Ga4Al2N3AsP2 in R3 by MS1 (remark: doubtful: it includes the strain energy of another functional's geometry) => formation energy -0.36 eV/atom
Nb2MoWO10 in P-4m2 by r²SCAN+rVV10 (remark: doubtful: it includes the strain energy of another functional's geometry) => formation energy -2.41 eV/atom
Ba4SrCa2 in R-3m by OFR2 (remark: doubtful: it includes the strain energy of another functional's geometry) => formation energy 0.02 eV/atom
Ca2CdSb2 in Pnma by r2SCAN meta-GGA => formation energy -0.96 eV/atom
NiCuAl2 in Fm-3m by r²SCAN+rVV10 => formation energy -0.46 eV/atom
HfZrO4 in Pmn2_1 by DFT (PBEsol) => formation energy -3.55 eV/atom
Fe2P in Pnma by PET-OMat-S (machine-learned potential) => formation energy -0.50 eV/atom; vs lab value: Fe2P (P-62m): formation enthalpy = -38.5 kcal/mol (298 K)
Sc4InGeC2 in P-6m2 by DFT-LDA (remark: doubtful: it includes the strain energy of another functional's geometry) => formation energy -0.66 eV/atom
IrBiTe in P213 by PET-MAD-S 1.6 (machine-learned potential) => formation energy -0.30 eV/atom
NbVO5 in Pmn21 by DFT (PBEsol) (remark: doubtful: it includes the strain energy of another functional's geometry) => formation energy -2.46 eV/atom
Ra2ZrO4 in I4/mmm by DFT (PBEsol) => formation energy -3.07 eV/atom
BaSrPtSi in R3m by r²SCAN+SOC (remark: doubtful: it includes the strain energy of another functional's geometry) => formation energy -0.76 eV/atom
TaV4Si in Cmmm by PET-OMat-S (machine-learned potential) => formation energy -0.17 eV/atom
WIr8 in I4/mmm by r2SCAN meta-GGA => formation energy -0.16 eV/atom
TiMnS4 in P2/m by HSE06 hybrid DFT (remark: doubtful: it includes the strain energy of another functional's geometry) => formation energy -0.99 eV/atom
Rh6CuAl5 in Cmmm by HSE06 hybrid DFT (remark: doubtful: it includes the strain energy of another functional's geometry) => formation energy -1.20 eV/atom
Ga2GeO5 in Pnnm by PBEsol+D3(BJ) (remark: doubtful: it includes the strain energy of another functional's geometry) => formation energy -1.87 eV/atom
Ba2SeTe in R-3m by PBEsol+D3 (remark: doubtful: it includes the strain energy of another functional's geometry) => formation energy -2.05 eV/atom
Ag4TeSe5 in I4/m by DFT (PBEsol) => formation energy -0.05 eV/atom
MgSc2Ir in P4/mmm by HSE06 hybrid DFT (remark: doubtful: it includes the strain energy of another functional's geometry) => formation energy -0.67 eV/atom
VIr3In2 in P4/mmm by r²SCAN-L (remark: doubtful: it includes the strain energy of another functional's geometry) => formation energy -0.27 eV/atom
Zr8OsRu in P-1 by HSE06 hybrid DFT => formation energy -0.29 eV/atom
Fe2AsPSe2 in P2_1 by r2SCAN meta-GGA => formation energy -0.23 eV/atom
BaSrTaNbO6 in F-43m by DFT (PBEsol) => formation energy -2.95 eV/atom
Sr2P2O7 in C2/m by DFT-LDA (remark: doubtful: it includes the strain energy of another functional's geometry) => formation energy -3.02 eV/atom
TlHgInCl6 in P312 by DFT-LDA (remark: doubtful: it includes the strain energy of another functional's geometry) => formation energy -1.07 eV/atom
LaZnAsN in P6_3mc by PET-OMAD-S (machine-learned potential) => formation energy -0.69 eV/atom
lithium azide (LiN3) by HSE06 hybrid DFT (remark: doubtful) => formation energy -0.04 eV/atom; vs lab value: formation enthalpy = 2.6 kcal/mol, or 0.0282 eV/atom (298 K)
Bi5Sb7 in Cm by PBEsol+D3(BJ) (remark: doubtful: it includes the strain energy of another functional's geometry) => formation energy 0.07 eV/atom
ZrFe3B2 in P6/mmm by MS-B86bl => formation energy -0.42 eV/atom
Ir4Zn5 in I4/mmm by PET-OMat-S (machine-learned potential) => formation energy -0.13 eV/atom
In3P2As in P6_3mc by DFT (PBEsol) => formation energy -0.19 eV/atom